DFT results

With HSE06 hybrid DFT, we obtain for CaLaZnIn [F-43m] a density of states within about 0.4 eV of the Fermi level of 0.443 states/eV per atom. With GGA-PBEsol, we obtain for Zr2Sn [Pnma] a density of states within about 0.4 eV of the Fermi level of 0.872 states/eV per atom. With MS-B86bl, we obtain for HfCoNiZn [F-43m] a density of states within about 0.4 eV of the Fermi level of 0.686 states/eV per atom. Calculations on Au5SiSb [P4/mmm] with DFT-LDA yield a density of states within about 0.4 eV of the Fermi level of 0.285 states/eV per atom. Calculations on substitutional Al on the Ni site (AlNi) (site 1 of 3) in CoNi7 [P-6m2] (1 out of 21) with HSE06 hybrid DFT yield a density of states within about 0.4 eV of the Fermi level of 0.284 states/eV per atom, a spin polarisation near the Fermi level of -29.01 %, a net spin moment of the cell of 21.43 μB and a largest spin moment on one atom of 2.266 μB. With GGA-PBEsol, we obtain for Rh4CuAg4 [Imm2] a density of states within about 0.4 eV of the Fermi level of 1.207 states/eV per atom and an energy of mixing from Rh4Cu5 and Rh4Ag5 in the I4/mmm structure of 19.58 meV/atom. Calculations on a substitutional Co impurity (CoAu) in Au [Im-3m] (1 out of 32) with GGA-PBEsol yield a density of states within about 0.4 eV of the Fermi level of 0.372 states/eV per atom, a spin polarisation near the Fermi level of -24.62 % and a largest spin moment on one atom of 1.848 μB. Calculations on La3YPt8 [Cm] with HSE06 hybrid DFT (remark: doubtful: the average over energy may be far from the value at the Fermi level itself, and can even change the other way) yield a density of states within about 0.4 eV of the Fermi level of 0.359 states/eV per atom. With SCAN+rVV10, we obtain for a neutral Pt-on-Al antisite defect (PtAl) in HfPtAl [P31m] (periodic cell with 27 atoms) a density of states within about 0.4 eV of the Fermi level of 0.466 states/eV per atom. Calculations on Sc6Ge2PTe3 [C2/m] with GGA-PBEsol yield a density of states within about 0.4 eV of the Fermi level of 0.290 states/eV per atom. With HISS, we obtain for VTa4NbC6 [P-3m1] a density of states within about 0.4 eV of the Fermi level of 0.264 states/eV per atom. With r2SCAN meta-GGA, we obtain for a neutral Np vacancy in CsCl-type NpAs [Pm-3m] (32-atom cell) a density of states within about 0.4 eV of the Fermi level of 0.804 states/eV per atom, a spin polarisation near the Fermi level of 90.22 %, a net spin moment of the cell of 56.92 μB and a largest spin moment on one atom of 3.684 μB.